We ran DFT-PBEsol on the zinc gallium tantalum nitride Zn₂GaTaN₄ (#121) (temperature: 300, grain: 20) and found that its κL in the highest-conductivity direction (BTE, PBEsol, 300 K) is 47.86 W/m·K, its phonon thermal conductivity κph in the direction where it is lowest, from the Boltzmann equation with the PBEsol functional at 300 K is 40.91 W/m·K, its ratio of highest to lowest directional lattice thermal conductivity at 300 K from the Boltzmann transport equation with PBEsol is 1.17, its average lattice thermal conductivity of the isotopically pure crystal at 300 K (BTE, PBEsol) is 49.68 W/m·K, its mean relative phonon linewidth at 300 K (BTE, PBEsol) is 0.4 % and its phonon mean free path at 50% cumulative lattice thermal conductivity at 300 K (BTE, PBEsol) is 191.0 nm.
When La₄O₄TeSe (#123) (temperature: 300) is calculated with DFT-PBEsol, the κL in the highest-conductivity direction (BTE, PBEsol, 300 K) is 8.29 W/m·K, the smallest eigenvalue of the κ_lat tensor at T = 300 K (PBEsol) is 2.43 W/m·K, the anisotropy factor of κ_lat at T = 300 K (maximum/minimum, PBEsol functional) is 3.4, the average lattice thermal conductivity of the isotopically pure crystal at 300 K (BTE, PBEsol) is 6.42 W/m·K, the mean relative phonon linewidth at 300 K (BTE, PBEsol) is 1.8 % and the phonon mean free path at 50% cumulative lattice thermal conductivity at 300 K (BTE, PBEsol) is 13.6 nm.
We ran DFT-PBEsol on ThNCl (#129) (temperature: 300) and found that its κL in the highest-conductivity direction (BTE, PBEsol, 300 K) is 10.83 W/m·K, its smallest eigenvalue of the κ_lat tensor at T = 300 K (PBEsol) is 1.99 W/m·K, its anisotropy factor of κ_lat at T = 300 K (maximum/minimum, PBEsol functional) is 5.5, its average lattice thermal conductivity of the isotopically pure crystal at 300 K (BTE, PBEsol) is 7.95 W/m·K, its mean relative phonon linewidth at 300 K (BTE, PBEsol) is 1.7 % and its phonon mean free path at 50% cumulative lattice thermal conductivity at 300 K (BTE, PBEsol) is 15.5 nm.
We ran DFT-PBEsol on TaBO₄ (#141) (temperature: 300, grain: 20) and found that its κL in the highest-conductivity direction (BTE, PBEsol, 300 K) is 52.27 W/m·K, its phonon thermal conductivity κph in the direction where it is lowest, from the Boltzmann equation with the PBEsol functional at 300 K is 43.17 W/m·K, its ratio of highest to lowest directional lattice thermal conductivity at 300 K from the Boltzmann transport equation with PBEsol is 1.21, its average lattice thermal conductivity of the isotopically pure crystal at 300 K (BTE, PBEsol) is 46.35 W/m·K, its mean relative phonon linewidth at 300 K (BTE, PBEsol) is 0.7 % and its relative contribution of phonon coherences to the lattice thermal conductivity at 300 K (BTE, PBEsol) is 1 %.
When Sr₂UN₃Br (#187) (temperature: 300) is calculated with DFT-PBEsol, the κL in the highest-conductivity direction (BTE, PBEsol, 300 K) is 5.95 W/m·K, the average lattice thermal conductivity of the isotopically pure crystal at 300 K (BTE, PBEsol) is 4.60 W/m·K, the 4ph share of the total scattering rate of heat-carrying phonons in a PBEsol phonon BTE calculation at 300 K is 9 % and the phonon mean free path at 50% cumulative lattice thermal conductivity at 300 K (BTE, PBEsol) is 25.9 nm.
When the hafnium titanium oxide HfTiO₄ (#29) (temperature: 300) is calculated with DFT-PBEsol, the κL in the highest-conductivity direction (BTE, PBEsol, 300 K) is 3.35 W/m·K, the average lattice thermal conductivity of the isotopically pure crystal at 300 K (BTE, PBEsol) is 2.98 W/m·K, the 4ph share of the total scattering rate of heat-carrying phonons in a PBEsol phonon BTE calculation at 300 K is 5 % and the phonon mean free path at 50% cumulative lattice thermal conductivity at 300 K (BTE, PBEsol) is 20.0 nm.